DFT-r2SCAN predicts that an Y_Zr-Cl_O pair in baddeleyite (zirconium(IV) oxide) (charge 0, on the O site with 3 Zr at 2.05 to 2.16 Å, atom: Cl with 4 Zr at 2.44 to 3.28 Å, 9 O at 2.62 to 3.02 Å and 1 Y at 2.69 Å, part of the defect) has a ground-state partial charge on chlorine from Bader analysis of -0.70 e.